Compound  Theory  Bulk modulus [GPa]  experimental value
bertrandite (Be4Si2O9H2)  r2SCAN+rVV10, Reuss's bound, as under hydrostatic pressure  73  bulk modulus = 70 GPa (bertrandite, single crystal, isothermal, static compression)